Calculated properties

optB88-vdW gives LaIn2ScO6 (R3) an energy of mixing from In3ScO6 and La3ScO6 in the R3 structure of -8.944 meV/atom.